{"formula": "Ti₅WMn₄", "sg": "P4/mmm, tetragonal", "case": "point defect Mn_W⁰, 40-atom cell, from the pure elements", "xc": "PBEsol", "remark": "doubtful", "formation enthalpy [eV]": -0.3}
{"formula": "SnSb2Te4", "sg": "R-3m, #166", "case": "Re at the Sn position, on 1 of 4 sublattice sites", "xc": "HSE06", "remark": "doubtful: it includes the strain energy of another functional's geometry", "substitution energy [eV]": 2.7}
{"formula": "RhCu₈", "sg": "I4/mmm, tetragonal", "case": "point defect Ag_Cu (next to 10 Cu and 2 Rh), 1 in 24", "xc": "r2SCAN+SOC", "remark": "doubtful: it includes the strain energy of another functional's geometry", "substitution energy [eV]": 0.6}
{"formula": "CoPt₄Ni(1 1 0) surface", "sg": "P4/mmm, tetragonal", "case": "3.8 Å film", "xc": "AM05", "density of electronic states g(E) within roughly 0.2 eV on either side of the Fermi level [states/eV per atom]": 1.640, "electron spin polarization in an energy window around E_F [%]": -28.55, "largest on-site spin moment [μ_B]": 2.034}
{"formula": "Sc₂TaNbO₈", "sg": "P2, monoclinic", "xc": "r2SCAN", "calculated width of the largest electronic gap close to E_F [eV]": 4.155, "calculated energy separation between the highest filled and lowest empty states [eV]": 4.155}
{"formula": "NbO (niobium(II) oxide)", "sg": "Pm-3m, cubic", "xc": "r2SCAN", "lattice parameter a [Å]": 4.218, "measured": "a = 4.203 Å"}
{"formula": "PbCd₂Se₃(0 1 0) surface", "sg": "C2/c, monoclinic", "case": "18.5 Å film", "xc": "HSE06", "EA [eV]": 3.9}
{"formula": "Ca₂CdBi₂(1 0 0) surface", "sg": "Cmc2₁, orthorhombic", "case": "9.5 Å film", "xc": "LDA", "ionization energy [eV]": 4.1}
{"formula": "MgZrPd₂(1 1 0) surface", "sg": "P4/mmm, tetragonal", "case": "6.8 Å film", "xc": "HSEsol", "remark": "doubtful: it includes the strain energy of another functional's geometry", "E_surf [J/m^2]": 1.4}
{"formula": "MoFe2Co2", "sg": "P-1", "xc": "EAM (force field)", "bulk modulus K [GPa]": 183}
{"formula": "YMn₃Al₂Ga₂O₁₂", "sg": "C2/m, monoclinic", "xc": "vdW-DF-cx+U", "remark": "not the ground state", "magnetic moment [Bohr magnetons per atom]": 0.6}
{"formula": "LiVTiSe₄(0 1 0) surface", "sg": "Cm, monoclinic", "case": "8.7 Å film", "xc": "HSE06", "remark": "doubtful", "magnetic moment [Bohr magnetons per atom]": 0.2}
{"formula": "Ti₂PdN", "sg": "P6₃/mmc, hexagonal", "xc": "HSE06", "calculated energy gap [eV]": 0.0}
{"formula": "Si₃C₄", "sg": "Imm2, orthorhombic", "case": "point defect Ga_Si (site 6 of 6), 16.7% Ga", "xc": "HSEsol", "density of electronic states g(E) within roughly 0.4 eV on either side of the Fermi level [states/eV per atom]": 0.100}
{"formula": "YAlSi", "case": "(110) film, about 7 Å thick (on the ordered crystal's own axes), with In for the outermost Al", "xc": "HSE06", "electron work function [eV]": 4.0}
{"formula": "Zr2AlSi2", "sg": "P-1", "case": "Ga substituting for Al, 1 in 6", "xc": "PBEsol", "density of electronic states g(E) within roughly 0.4 eV on either side of the Fermi level [states/eV per atom]": 0.437}